DFT results

formula	space group	case	method	result
CuPt-ordered InGaP2	R3m, rhombohedral	(0001) in-plane biaxial strain of +1.5%, no out-of-plane cell relaxation	GGA-PBE	avg. NN distance rNN 2.454 Å; minimum first-shell distance around In 2.550 Å; d_max from In to its first coordination shell 2.590 Å
LuInGaAlO6	Cm	+2.4% uniaxial strain along [010], other dimensions held	GGA-PBE	avg. NN distance rNN 1.943 Å; minimum first-shell distance around Lu 2.205 Å; d_max from Lu to its first coordination shell 2.440 Å
cubic ScPdSn	F-43m, cubic	lattice fixed to that of ThPdSn	r²SCAN	avg. NN distance rNN 2.935 Å; avg. NN distance at the Sc site (4 neighbors) 2.935 Å
In3GaP4	Pmm2	on the lattice of In3GaAs4	GGA-PBEsol	avg. NN distance rNN 2.544 Å; avg. NN distance at the P site (4 neighbors) 2.593 Å
BaPdZnAs2	C2/m	+2.4% biaxial strain in the (001) plane, other dimensions held	GGA-PBE	avg. NN distance rNN 2.754 Å; minimum first-shell distance around As 2.542 Å; d_max from As to its first coordination shell 2.675 Å
Li2NbSe2	P-4m2	+2.4% biaxial strain in the (001) plane, other dimensions held	r²SCAN	avg. NN distance rNN 2.587 Å; minimum first-shell distance around Li 2.624 Å; d_max from Li to its first coordination shell 2.624 Å
HfMoSe2Te2	-	nanosheet	GGA-PBEsol	avg. NN distance rNN 2.628 Å; vertical distance between the top and bottom atoms 3.548 Å; lattice parameter a 3.560 Å; cell parameter along the b axis 6.117 Å; avg. NN distance at the Mo site (6 neighbors) 2.661 Å
hexagonal YNb3C3	P-6m2, hexagonal	(0001) in-plane biaxial strain of +3%, no out-of-plane cell relaxation	GGA-PBE	avg. NN distance rNN 2.183 Å; minimum first-shell distance around Nb 2.067 Å; d_max from Nb to its first coordination shell 2.333 Å